Computed values

compound & symmetry & functional & mean formation energy of a set of vacancies [eV] \\
\hline
orthorhombic Mn$_{2}$Pt$_{5}$Ge (manganese platinum germanide) & Pbam & r2SCAN meta-GGA & 0.88 \\
tetragonal intermetallic VMn$_{2}$Al$_{5}$ & I4/mmm & r2SCAN meta-GGA & 1.17 \\
hexagonal intermetallic Lu$_{3}$Th & P6$_{3}$/mmc & r2SCAN meta-GGA & 2.13 \\
Y3Co2Ga9 & Immm & r2SCAN meta-GGA & 1.06 \\
Nd5Ni2Bi & I4/mcm & r2SCAN meta-GGA & 0.72 \\
tetragonal Ta$_{4}$NbGe$_{3}$ (tantalum niobium germanide) & I4/mcm & r2SCAN meta-GGA & 1.71 \\
orthorhombic ScCoGe (scandium cobalt germanide) & Pnma & r2SCAN meta-GGA & 2.23 \\
Ni2Si3 & Pnma & r2SCAN meta-GGA & 0.94 \\
BaCa2Zn & P4mm & r2SCAN meta-GGA & 0.81 \\
C49 ZrSi$_{2}$ & - & r2SCAN meta-GGA & 1.20 \\
NdAuIn & P-62m & r2SCAN meta-GGA & 1.34 \\
orthorhombic Ca$_{3}$RhSb$_{2}$ (calcium rhodium antimonide) & Pnma & r2SCAN+rVV10 & 1.74 \\
tetragonal intermetallic Cu$_{4}$Zn & I4/m & r2SCAN meta-GGA & 1.05 \\
hexagonal Ta$_{2}$Fe$_{3}$Ge (tantalum iron germanide) & P6$_{3}$/mmc & r2SCAN meta-GGA & 2.39 \\
Pr2CdSi2 & P4/mbm & r2SCAN meta-GGA & 1.93 \\
tetragonal intermetallic YCu$_{4}$Al$_{2}$ & I4/mmm & r2SCAN meta-GGA & 1.11 \\
orthorhombic intermetallic TcNi$_{2}$ & Immm & r2SCAN meta-GGA & 1.78 \\
orthorhombic intermetallic TiFe$_{5}$ & Cmmm & r2SCAN meta-GGA & 1.74 \\
tetragonal intermetallic Fe$_{2}$Al$_{3}$ & I4/mmm & r2SCAN meta-GGA & 0.77 \\
ε-Cu$_{3}$Sn & Pmmn & r2SCAN meta-GGA & 0.45 \\
hexagonal intermetallic Sc$_{3}$Al & P6$_{3}$/mmc & DFT (PBEsol) & 1.67 \\
orthorhombic intermetallic MgCu$_{6}$Al$_{6}$ & Immm & r2SCAN meta-GGA & 0.79 \\
hexagonal ScFe$_{6}$Ge$_{6}$ (scandium iron germanide) & P6/mmm & r2SCAN meta-GGA & 1.14 \\
orthorhombic Zr$_{3}$Mn$_{4}$Ge$_{4}$ (zirconium manganese germanide) & Immm & r2SCAN meta-GGA & 1.48 \\
orthorhombic Y$_{2}$HfCu$_{4}$Ge$_{4}$ (yttrium hafnium copper germanide) & Imm2 & r2SCAN meta-GGA & 1.02 \\
orthorhombic intermetallic UAl$_{5}$ & Cmmm & r2SCAN meta-GGA & 0.99 \\
UAl3 & Pm-3m & r2SCAN meta-GGA & 2.18 \\
orthorhombic intermetallic LuIrCu & Imma & r2SCAN meta-GGA & 1.60 \\
orthorhombic Sr$_{2}$ZnSi$_{3}$ (strontium zinc silicide) & Fmmm & r2SCAN meta-GGA & 1.31 \\
DyPd₅Ge & P4/mmm, #123 & r2SCAN meta-GGA & 1.69 \\
rhombohedral intermetallic Fe$_{3}$Ga$_{2}$ & R-3m & r2SCAN meta-GGA & 1.81 \\
orthorhombic intermetallic YSn$_{3}$ & Cmcm & r2SCAN meta-GGA & 1.40 \\